Calculated properties

compound & space group & theory & effective mass of electrons [mₑ] \\
\hline
GdSc5TeO12 & P1 & HSE06 & 1.19 \\